{"formula": "O-doped Cu Σ3(110) twist GB (dopant on the small-volume substitutional site)", "xc": "DFT-r2SCAN", "excess volume per unit area [Å]": 0.528, "area-specific resistance [fΩ m²]": 0.601}
{"formula": "Σ5(310) grain boundary in Cu with a vacancy at the loose site", "xc": "DFT-r2SCAN", "excess volume per unit area [Å]": 0.916, "area-specific resistance [fΩ m²]": 0.36}
{"formula": "model 2 of the Σ27(552) Mo grain boundary", "xc": "DFT-r2SCAN", "excess volume per unit area [Å]": 0.299, "area-specific resistance [fΩ m²]": 0.853}
{"formula": "Ru (21-30) grain boundary with substitutional O at the tight site", "xc": "DFT-r2SCAN", "excess volume per unit area [Å]": 0.402, "area-specific resistance [fΩ m²]": 0.847}
{"formula": "a (10-13) grain boundary in Ru with C in hole 3", "xc": "DFT-r2SCAN", "excess volume per unit area [Å]": 0.355, "area-specific resistance [fΩ m²]": 0.516}
{"formula": "Σ = 9 (221) grain boundary in Cu with solute C in interstitial void 1", "xc": "DFT-r2SCAN", "excess volume per unit area [Å]": 0.431, "area-specific resistance [fΩ m²]": 0.521}
{"formula": "Σ17(530) grain boundary in Mo with substitutional O at the loose site", "xc": "DFT-r2SCAN", "excess volume per unit area [Å]": 0.592, "area-specific resistance [fΩ m²]": 1.028}